trigonal ZnHg$_2$Cu$_3$ intermetallic [#164] | DFT (LDA) | mean density of states in a window of roughly ±0.2 eV centred on E$_F$: 0.236 states/eV per atom
CuAu-ordered InGaSb2 [P-4m2] | r2SCAN+rVV10 (remark: doubtful: so small a gap may close between the k-points) | calculated bandgap energy: 0.1 eV; vs expt.: Ga0.5In0.5Sb (alloy, F-43m): band gap = 0.43 eV
Pb6S5Se [P-3m1] | MACE-MPA-0 (machine-learned potential) | G$_{Hill}$: 24.32 GPa | isotropic Young's modulus in the Voigt–Reuss–Hill (VRH) scheme: 62.53 GPa | c$_{11}$: 79.30 GPa | c$_{12}$: 28.32 GPa | c$_{13}$: 38.32 GPa | c$_{33}$: 69.59 GPa
hexagonal AlMo$_4$N$_2$Si [#187] | rev-vdW-DF2 | mean density of states in a window of roughly ±0.2 eV centred on E$_F$: 0.928 states/eV per atom
rutile O$_2$Sn, -2% (110) biaxial strain | RS-DDH | calculated bandgap energy: 3.8 eV; vs expt.: unstrained O2Sn (P42/mnm): band gap = 3.54 eV
tetragonal Ru$_2$IrNi$_2$Al$_5$ intermetallic [#99] | DFT-HSE06 (remark: doubtful: it includes the strain energy of another functional's geometry) | formation energy per atom: -0.9 eV atom⁻¹
tetragonal Al$_2$SiTe [#122] | DFT-PBEsol | formation energy per atom: -0.1 eV atom⁻¹
Rb2GeCl2Br4 [C2/m] | DFT (LDA) (remark: doubtful: it includes the strain energy of another functional's geometry) | formation energy per atom: -1.5 eV atom⁻¹
trigonal rubidium lithium palladium fluoride (RbLiPdF$_6$) [#149] | RPA@r2SCAN | formation energy per atom: -2.2 eV atom⁻¹
monoclinic Pt$_2$Se$_4$Te$_2$V [#12] | r2SCAN+rVV10 | bulk modulus B: 47 GPa
tetragonal WMoRh$_2$ intermetallic [#123] | DFT (LDA) | lowest Γ-point phonon frequency excluding acoustic modes (imaginary reported as negative): 127.8 cm⁻¹
monoclinic magnesium cadmium zinc sulfide (Mg$_2$Cd$_2$ZnS$_5$) [#8] | DFT-HSE06 | formation energy per atom: -1.1 eV atom⁻¹